Computed values

With PBEsol at r2SCAN's lattice, we obtain for the (Hf_Zr + N_O) complex in monoclinic ZrO2 (P2_1/c, monoclinic) (net charge +4, oxygen site of coordination number 3, defect symmetry C1) a mean N–O distance (defect N to 2 O neighbours) of 1.360 angstrom.
With RPBE at r2SCAN's lattice, we obtain for N on O's site next to a vacancy of La in hexagonal La2O3 (P-3m1) (charge +2, at a 4-fold site of O, C1 symmetry) a mean N–O distance (defect N to 2 O neighbours) of 1.275 angstrom.
Calculations on the (In_Sn + N_O) complex in rutile SnO2 (q = +3, point group C1) with DFT (r2SCAN) yield a mean N–O distance (defect N to 2 O neighbours) of 1.361 angstrom and a total spin magnetic moment of 1 μ_B.